Computed values

1. (130) BaYCuSe3 surface in Cmcm: RPBE adsorption energy of O by RPBE 1.59 eV, adsorption energy of CO by RPBE -0.44 eV, adsorption energy of O less that of CO by RPBE 2.03 eV
2. (10-10) Nb4GaC3 surface in P6_3/mmc: RPBE adsorption energy of O by RPBE -1.266 eV